DFT results

Crystal & Symmetry & Case & Method & Remark & Result \\
\hline
RhTaO4 & P2/c & - & OFR2 & - & theoretical widest DOS gap near the Fermi level E$_F$ 0.658 eV; theoretical electronic gap between occupied and empty levels 0.658 eV \\
CsAgCl$_3$ & I4/mmm, no. 139 & - & AM05 & doubtful & density of states within about 0.4 eV of the Fermi energy 0.236 states/eV per atom \\
Ta$_2$NbMo$_{13}$ & P4/mmm, no. 123 & - & DFT (r2SCAN) & doubtful & density of states within about 0.4 eV of the Fermi energy 0.443 states/eV per atom \\
RuGa$_2$Al$_6$ & P31m, no. 157 & neutral N interstitial defect, 27-atom supercell & hybrid DFT (HSE06) & - & density of states within about 0.4 eV of the Fermi energy 0.228 states/eV per atom \\
(110) Mn$_3$Co surface & Fm-3m, no. 225 & 6.0 Å thick film & DFT (PBEsol) & doubtful & theoretical E$_{gap}$ 0.00 eV \\
Y$_2$PTe & P6$_3$/mmc, no. 194 & Ta incorporated on the Y sublattice, on 1 of 16 sublattice sites & DFT (r2SCAN) & doubtful: it includes the strain energy of another functional's geometry & substitutional energy 3.50 eV \\
Ti$_2$Co$_3$Si & P6$_3$/mmc, no. 194 & Mn incorporated on the Ti sublattice, on 1 of 12 sublattice sites & r²SCAN+rVV10 & - & density of states within about 0.4 eV of the Fermi energy 0.947 states/eV per atom; spin polarization P close to the Fermi level -24.33 %; total spin moment per cell 7.421 Bohr magnetons; maximum atom-resolved spin moment 3.679 Bohr magnetons \\
(100) Mg$_6$AuGa surface & I4/mmm, no. 139 & 12.3 Å thick film & hybrid DFT (HSE06) & - & theoretical E$_{gap}$ 0.00 eV \\
CaScInO$_4$ & Cmc2$_1$, no. 36 & - & evGW@r²SCAN & - & theoretical E$_{gap}$ 5.77 eV \\
GeBrAt & P3m1, no. 156 & neutral missing At atom, 27-atom supercell & N12-SX & doubtful & total spin moment per cell 1 Bohr magnetons \\
RuO2 & Pa-3 & Ni substituting for Ru, 1 in 16 & hybrid DFT (HSE06) & - & density of states within about 0.4 eV of the Fermi energy 0.241 states/eV per atom \\
(10-10) TiAl$_2$ surface & P6$_3$/mmc, no. 194 & 13.2 Å thick film & hybrid DFT (HSE06) & - & density of states within about 0.2 eV of the Fermi energy 0.320 states/eV per atom \\
In4AlP4Sb & Cm & (11-20) surface, 8.4 Å film & r²SCAN+D3(BJ) & - & valence band maximum below the vacuum level 5.26 eV \\
BaMg$_2$As$_2$O$_8$ & R-3, no. 148 & - & DFT (r2SCAN) & - & unit cell dimension a 5.004 angstrom; c 23.41 angstrom \\
RhCo$_4$ & I4/mmm, no. 139 & - & DFT (PBEsol) & - & second-order elastic constant C$_{13}$ 202.8 GPa; second-order elastic constant C$_{33}$ 302.6 GPa; second-order elastic constant C$_{44}$ 167.8 GPa; maximum atom-resolved spin moment 1.706 Bohr magnetons; Poisson's ratio (Voigt–Reuss–Hill average) 0.295; polycrystalline longitudinal elastic wave velocity v$_l$ 6.224 km s⁻¹ \\
zinc-blende mercury selenide & F-43m, no. 216 & Re incorporated on the Hg sublattice, on 1 of 16 sublattice sites & DFT (r2SCAN) & - & unit cell dimension a 6.170 angstrom; average of the 4 shortest interatomic distances from the doping site 2.378 angstrom; volume change per atom -0.672 % \\
Ba2CrO3F & P4/nmm & - & DFT (PBEsol) & - & bulk elastic modulus 96 GPa \\
L12 Au$_3$Cu & - & Zn incorporated on the Au sublattice, on 1 of 24 sublattice sites & PET-OMat-S (machine-learned potential) & - & substitutional energy -0.43 eV \\
SnGe5Si2 & Pm & neutral Si-on-Sn antisite, 32-atom cell, from the pure elements & TPSS & doubtful: it includes the strain energy of another functional's geometry & formation energy -0.48 eV \\
pyrochlore indium germanate & - & Sr incorporated on the In sublattice, on 1 of 8 sublattice sites & DFT-LDA & doubtful: it includes the strain energy of another functional's geometry & substitutional energy -1.59 eV \\
(100) SrPdRuGe$_2$ surface & I-4m2, no. 119 & 8.4 Å thick film & r²SCAN+SOC & doubtful: it includes the strain energy of another functional's geometry & surface energy γ 1.29 J m⁻² \\
(100) BaRuP surface & P4/nmm, no. 129 & 8.1 Å thick film & hybrid DFT (HSE06) & - & density of states within about 0.2 eV of the Fermi energy 0.544 states/eV per atom \\
chalcopyrite cadmium silicon arsenide & - & Zr incorporated on the Cd sublattice, on 1 of 8 sublattice sites & hybrid DFT (HSE06) & - & substitutional energy 0.68 eV \\
NaCl-type cerium monoxide & - & neutral missing O atom, in the cerium-rich limit, using a cell of 32 atoms & hybrid DFT (HSE06) & doubtful: it includes the strain energy of another functional's geometry & formation energy 0.72 eV \\